DFT results

HSE06 gives Ni$_4$In$_5$Sn$_3$ (No. 215) (remark: doubtful) an energy of mixing from NiSn2 and NiIn2 in the Fm-3m structure of -30.19 meV/atom.